Computed values

| compound | case | functional | remark | result |
|---|---|---|---|---|
| O vacancy with added NH near the a-Al2O3/a-InGaZn4O7 interface | 0.2 Å from interface 1 on the amorphous Al2O3 side | HSE06 | one site in one model; a metastable level; the glass itself may hold the carrier; the passivant doesn't stay bonded at the defect; this method missed its lab check | defect level (+2/+1) above EV of a-InGaZn4O7 0.98 eV; defect level (+1/0) above EV of a-InGaZn4O7 0.85 eV; defect level (-1/-2) above EV of a-InGaZn4O7 2.08 eV |
| V_O near the a-HfO2/a-InGaZn4O7 interface | 0.2 Å from interface 1 in a-HfO2, coordinated by 2 Hf and 1 Zn | HISS | one site in one model; one charge is only metastable; the defect moves or rebonds away from this site; includes a wider rearrangement of the stack; not converged with the cell's size; a lower structure may be missing; the same calculation in HSE06 missed its lab check | defect level (+2/+1) above EV of a-InGaZn4O7 6.03 eV |